r2SCAN ΔSCF on r2SCAN+rVV10 geometries run on pristine Cu(111), surface Cu atom (bonded to 9 Cu, and to Mo of the adsorbate; 0.1 Å below the adsorbate-free surface's top heavy atom; one of 2 alike) beside the adsorbed product of the step MoCl3* → MoCl2* + Cl* (earlier: MoCl5 dissociates at its bond to Cl, then the fragment gives Cl to the face), coverage 1.14 per nm² (remark: its lab check passed, but had no case like this; the product may have lower forms) finished: EB(Cu 2p3/2) (EF = 0, calibrated to one experimental line) = 932.83 eV, Cu 2p3/2 CLS relative to the substrate component = 0.03 eV, ΔBE_initial(Cu 2p3/2) vs. substrate peak = 0.15 eV, ΔBE_final(Cu 2p3/2) vs. substrate peak = -0.12 eV